WC run on TiNb [P4/mmm] finished: density of states within about 0.2 eV of the Fermi level = 1.520 states/eV per atom, mean Fermi velocity = 4.070 10⁵ m/s
rev-vdW-DF2 run on ThCr2Si2-type BaRu2As2, (101)-oriented surface, 7.8 Å thick finished: density of states within about 0.2 eV of the Fermi level = 1.016 states/eV per atom
DFT-PBEsol run on Y3CuZn2 [P4/mmm] finished: density of states within about 0.2 eV of the Fermi level = 0.974 states/eV per atom
DFT-r2SCAN run on YAgCuIn [F-43m], (110)-oriented surface, 4.8 Å thick finished: density of states within about 0.2 eV of the Fermi level = 0.493 states/eV per atom